Computed values

When orthorhombic Cu2GeSe3 in Imm2 is calculated with PBEsol, the lowest zone-centre optic mode frequency (negative when imaginary) is 51.69 cm⁻¹, the directionally averaged lattice thermal conductivity κL at 300 K is 6.531 W/m-K and the isotopically pure lattice thermal conductivity κ_pure at 300 K, averaged over x, y and z is 6.630 W/m-K. When it is measured, the thermal conductivity is 2.4 W/(m K) (polycrystal, 298 K).
When SnSi2 in I-4m2, tetragonal (at a pressure of 6 GPa) is calculated with r²SCAN, the lowest zone-centre optic mode frequency (negative when imaginary) is 62.36 cm⁻¹, the directionally averaged lattice thermal conductivity κL at 300 K is 47.51 W/m-K, the κ_lat ⊥ c at 300 K is 53.22 W/m-K and the isotopically pure lattice thermal conductivity κ_pure at 300 K, averaged over x, y and z is 52.90 W/m-K.
When Ti2Ag in I4/mmm, tetragonal is calculated with HISS, the lowest zone-centre optic mode frequency (negative when imaginary) is 129.9 cm⁻¹.
When SrNbNO2 in I4cm, tetragonal is calculated with PBEsol, the lowest zone-centre optic mode frequency (negative when imaginary) is 95.37 cm⁻¹.
When MoBr6 in P-31m, trigonal is calculated with r2SCAN+D3(BJ), the lowest zone-centre optic mode frequency (negative when imaginary) is 45.61 cm⁻¹.
We ran HSE06 on BaLa2Zn2 in Cmmm, orthorhombic (lattice fixed to that of BaCa2Zn2) and found that its lowest zone-centre optic mode frequency (negative when imaginary) is 34.46 cm⁻¹.
We ran HSE06 on Ge2Sn4SiC in Amm2, orthorhombic (uniaxial strain ∥ [100]: +1.6%) and found that its lowest zone-centre optic mode frequency (negative when imaginary) is 47.78 cm⁻¹.
When Nb2CSe2 in R-3m, rhombohedral is calculated with rVV10, the lowest zone-centre optic mode frequency (negative when imaginary) is 102.8 cm⁻¹.
When LaAlTe2 in Pm, monoclinic is calculated with r²SCAN, the lowest zone-centre optic mode frequency (negative when imaginary) is 76.91 cm⁻¹.
When NaPS in P2_1/m, monoclinic is calculated with LDA, the lowest zone-centre optic mode frequency (negative when imaginary) is -122.0 cm⁻¹.
We ran PET-OMAD-S (machine-learned potential) on LaScPt2Zn in I-4m2, tetragonal (-3% (001) biaxial strain) and found that its lowest zone-centre optic mode frequency (negative when imaginary) is 71.73 cm⁻¹.
When Mg3SnSe4 in P4/mmm (on the lattice of Mg3SnS4) is calculated with PET-OMat-S (machine-learned potential), the lowest zone-centre optic mode frequency (negative when imaginary) is 42.55 cm⁻¹.
We ran PBEsol on Sr2LaTaO6 in C2/m, monoclinic and found that its lowest zone-centre optic mode frequency (negative when imaginary) is 33.62 cm⁻¹, its average high-frequency dielectric constant is 4.505 and its n∞ (orientational average) is 2.123.
When HfO2 (hafnium dioxide) in P4_2/nmc, tetragonal (-1.5% (110) biaxial strain) is calculated with PBEsol, the lowest zone-centre optic mode frequency (negative when imaginary) is 106.0 cm⁻¹, the directionally averaged lattice thermal conductivity κL at 300 K is 6.715 W/m-K, the κ_lat ⊥ c at 300 K is 7.308 W/m-K, the lattice thermal conductivity κL along c at 300 K is 5.530 W/m-K and the isotopically pure lattice thermal conductivity κ_pure at 300 K, averaged over x, y and z is 6.723 W/m-K. As measured, unstrained HfO2 (phase not stated) has a thermal conductivity of 1.73 W/(m K) (ceramic, density 9.0 g/cm3) and a thermal conductivity of 1.14 W/(m K) (298 to 698 K).
We ran PBEsol on CaMnF6 in R-3, rhombohedral (+1.5% biaxial strain in (0001), no Poisson relaxation) and found that its lowest zone-centre optic mode frequency (negative when imaginary) is 66.03 cm⁻¹.
When Ba2SrSc in P4mm is calculated with PET-MAD-S 1.6 (machine-learned potential), the lowest zone-centre optic mode frequency (negative when imaginary) is 49.28 cm⁻¹.